{"formula": "α-cristobalite SiO2(101) with 4.9 single silanols per nm²", "case": "reaction O-WF5* + ZnEt2 → O-WEtF4* + ZnEtF (ligand swap with a co-reactant; following O-H* + WF6 → O-WF5* + HF; the grafted W is bonded to one O of the surface), 1.63 nm² cell", "xc": "r2SCAN+rVV10", "remark": "not checked against measurements; a higher saddle may lie on the way", "activation barrier relative to the adsorbed state [eV]": 0.50, "apparent activation energy (TS relative to the separated reactants) [eV]": -0.25, "reverse activation energy from the adsorbed products [eV]": 1.04, "overall kinetic barrier for reaction and desorption (largest cumulative climb between any state and a later one) [eV]": 1.73}